## Nd5As2O10Cl (#12)
HSE06 hybrid DFT results
remark: 4f levels left out
theoretical E_gap: 4.5 eV

## Zr3CoAl3Si2 (#189)
r2SCAN meta-GGA results
L* (CIELAB colour): 77
a* (CIELAB colour): 1
b* (CIELAB color): 1
C*: 1

## KNaPuF6 (#163)
r²SCAN+U results
cell volume per atom: 19 Å³/atom

## C10H12N2O6SZn (#15)
HSE06 hybrid DFT results
theoretical E_g^dir: 3.95 eV
theoretical band-gap energy (incl. SOC): 3.94 eV

## Ni9Al2Sb (#123)
r2SCAN meta-GGA results
cell volume per atom: 11 Å³/atom

## RbKBeH4 (#63)
r2SCAN meta-GGA results
first-neighbor distance r(Be–H): 1.44 angstrom
first-neighbor distance r(K–H): 2.72 angstrom
first-neighbor distance r(Rb–H): 2.73 angstrom

## Ti2V4Fe3C3 (#15)
r2SCAN meta-GGA results
cell volume per atom: 12 Å³/atom

## HfNi5As (#123)
r2SCAN meta-GGA results
unscreened intraband plasma energy: 2.58 eV
lowest plasmon frequency: 16.97 eV
solar absorptance of an opaque sample: 42 %
luminous transmittance of a 10 nm thick film: 15 %
spectral width of the indefinite-permittivity range: 0.00 eV
⟨ε_2^inter⟩ (800–2500 nm): 34